Computed values

formula, case, method, remark, result
a free-standing (111) film of 5 cation layers cut from polar orthorhombic (Pca21) HfO2, "polar axis c, with 2 × (OH⁻ added on the positive face and H⁺ added on the negative face) per 45 Å² cell", one-shot HSE06 on r²SCAN+rVV10 orbitals and geometries, this method missed its lab check; sensitive to the arrangement of H; the k-mesh can miss a band edge, "ionisation energy (from the bulk band edge, polarization's positive face) 6.38 eV; ionisation energy (from the bulk band edge, polarization's negative face) 6.31 eV"
reaction H2* → 2 H* on Si-terminated CoSi2(111) precovered with 8.1 Cl per nm², in-plane cell area 1.12 nm², r²SCAN+rVV10//rev-vdW-DF2, the same calculation in rev-vdW-DF2 missed its lab check on clean surfaces' barriers; the surface itself rearranges; DFT didn't follow the whole path, activation barrier from the adsorbed reactant 1.06 eV; reverse activation barrier from the separately adsorbed products 1.71 eV; energy of the transition state relative to the gas-phase reactant 1.02 eV